Calculated properties

formula  case  functional  remark  ¹¹⁵In C_Q [MHz]  asymmetry parameter of the nuclear quadrupole interaction
amorphous 2:1:1 indium-gallium-zinc oxide  In atom (bonded to 5 O at 2.05 to 2.48 Å), non-defective cell, melt-quench realization 4  r2SCAN  such values missed their lab check, which had only other elements; a learned potential made the glass  -297  0.65
amorphous InGaZnO4 of low density (5.24 g/cm³)  In atom (bonded to 5 O; 2.44 Å from the defect) at an O vacancy holding two H (charge +2; as one H on metal and a hydroxyl; the missing O was bonded to 2 In and 1 Ga; nearest metals Ga at 1.8 Å, In at 2.3 Å, In at 2.4 Å, Ga at 3.2 Å and In at 3.4 Å)  r2SCAN  such values missed their lab check, which had only other elements; a learned potential made the glass  247  0.87